DFT results

Calculations on the Va(Cu)^0 defect in Rh4CuZn3 (I4/mmm, No. 139) (pure-element reservoirs, 32-atom supercell) with PBEsol yield a formation energy E_f of 1.76 eV. With r2SCAN, we obtain for the Sn(Ge)^0 defect in GeSi2C2Sn (P1, No. 1) (pure-element reservoirs, 24-atom supercell) a formation energy E_f of 1.86 eV. Calculations on the Va(Hf)^0 defect in a sheet of Hf2ZrTiTe8 (pure-element reservoirs, 36-atom supercell) with TM (remark: doubtful: it includes the strain energy of another functional's geometry) yield a formation energy E_f of 4.62 eV. With AM05, we obtain for the Va(Mg)^0 defect in Mg2Au4CuSn (R-3m, No. 166) (pure-element reservoirs, 32-atom supercell) (remark: doubtful: it includes the strain energy of another functional's geometry) a formation energy E_f of 1.59 eV. With vdW-DF-cx, we obtain for the H(i)^0 defect in MgNbPt2 (P4/mmm, No. 123) (pure-element reservoirs, 32-atom supercell) (remark: doubtful: it includes the strain energy of another functional's geometry) a formation energy E_f of 0.12 eV. With r2SCAN-L, we obtain for the N(i)^0 defect in CrNi14Cu (P4/mmm, No. 123) (pure-element reservoirs, 32-atom supercell) (remark: doubtful: it includes the strain energy of another functional's geometry) a formation energy E_f of 0.53 eV. With HSE06, we obtain for the Va(Al)^0 defect in MnAlB (C2/m, No. 12) (pure-element reservoirs, 36-atom supercell) (remark: doubtful: it includes the strain energy of another functional's geometry) a formation energy E_f of 2.98 eV. Calculations on the Va(Cu)^0 defect in Li5CuO4 (C2/m, No. 12) (pure-element reservoirs, 40-atom supercell) with r2SCAN+rVV10 yield a formation energy E_f of 5.73 eV. With PBEsol, we obtain for the Va(Se)^0 defect (site 2 of 3) in Tl2SiSe3 (P-1, No. 2) (pure-element reservoirs, 36-atom supercell) a formation energy E_f of 1.84 eV. With BEEF-vdW, we obtain for the Va(W)^0 defect in WB4 (P63/mmc, No. 194) (supercell of 40 atoms, under tungsten-rich conditions) (remark: doubtful: it includes the strain energy of another functional's geometry) a formation energy E_f of 5.82 eV. Calculations on the Va(S)^0 defect in YAlO2S (P4mm, No. 99) (pure-element reservoirs, 40-atom supercell) with r2SCAN yield a formation energy E_f of 5.03 eV. Calculations on the Va(Ni)^0 defect (14-fold site) in Co5Ni2Ge4 (P3m1, No. 156) (pure-element reservoirs, 33-atom supercell) with SevenNet-l3i5 (machine-learned potential) yield a formation energy E_f of 1.15 eV.